{"compound": "non-crystalline In–Ga–Zn oxide with [In]:[Ga]:[Zn] = 1:1:4", "system": "O atom (bonded to 1 In and 3 Zn; 3.07 Å from the defect) at an O vacancy with one H 3.0 Å away (charge -1; as H on metal; the missing O was bonded to 1 In and 2 Zn; the metals nearest to the vacant site are In at 1.5 Å, Zn at 1.7 Å, Zn at 2.6 Å, Ga at 3.1 Å and Zn at 3.1 Å)", "method": "DFT (r2SCAN)", "remark": "not checked against measurements; a learned potential made the glass; metals trap two of the electrons, and in HSE06 such forms are almost never as stable as charge +1; without the cell's charged background, about 0.2 eV higher per unit of positive charge; with the core hole its sign may differ", "O 1s XPS binding energy shift (initial-state approximation) referenced to the mean of all O sites in the defect-free film [eV]": -0.36, "initial-state oxygen 1s core-electron binding energy minus that of the same atom without the defect [eV]": -0.01}
{"compound": "amorphous ternary oxide containing indium and zinc in a mole ratio of 1 to 2", "system": "O atom (bonded to 3 In and 1 Zn; to 4 In without the defect; 2.86 Å from the defect) at interstitial H (charge +1; as a hydroxyl; nearest metals Zn at 2.3 Å, In at 2.7 Å, Zn at 2.8 Å, In at 2.9 Å and Zn at 3.0 Å)", "method": "DFT (r2SCAN)", "remark": "not checked against measurements; a learned potential made the glass; includes a lasting rearrangement of the glass; without the cell's charged background, about 0.2 eV higher per unit of positive charge; with the core hole its sign may differ", "O 1s XPS binding energy shift (initial-state approximation) referenced to the mean of all O sites in the defect-free film [eV]": 0.04, "initial-state oxygen 1s core-electron binding energy minus that of the same atom without the defect [eV]": -0.07}